TaNbN (P3m1), neutral Nb-on-Ta antisite, 27-atom supercell by PBEsol → mean outward shift of the defect site's first shell of neighbours 0.021 Å, largest shift of a host atom 0.022 Å